Within harmonic transition-state theory on RPBE//rev-vdW-DF2, the reaction CH3OH* + O* → CH3O* + OH* on Ru(0001) precovered with 5.9 O per nm² (1.02 nm² cell) is found to have a log10 of the forward rate coefficient in s⁻¹ per surface site at 200 °C, for unit coverages of the reactants of 9.0, a log10 of the forward rate coefficient in s⁻¹ per surface site at 300 °C, for unit coverages of the reactants of 9.8, a log10 of the forward rate coefficient in s⁻¹ per surface site at 400 °C, for unit coverages of the reactants of 10.3 and a lg(k_rev/s⁻¹) at 300 °C, site-normalised, unit coverages of 13.1.